Computed values

## W3MoS6Se2 in P-6m2, neutral S_i, 36-atom supercell
B1WC results
calculated widest gap near the Fermi level: 0.778 eV
calculated gap between filled and empty levels: 0.778 eV

## ordered ZnS0.25Se0.75 in I-42m, neutral Vac_Se (site 2 of 2), 32-atom supercell
r2SCAN meta-GGA results
calculated widest gap near the Fermi level: 2.050 eV
calculated gap between filled and empty levels: 2.050 eV

## Mg6La3Zn3AsP8 in P-62m, intermediate pair
DSH+SOC results
calculated widest gap near the Fermi level: 1.097 eV
calculated gap between filled and empty levels: 1.097 eV

## SrCaS2O8 in P-3m1, Cl substituting for O (1-fold site), 1 in 24
AM05 results
calculated widest gap near the Fermi level: 2.852 eV
calculated gap between filled and empty levels: 0.743 eV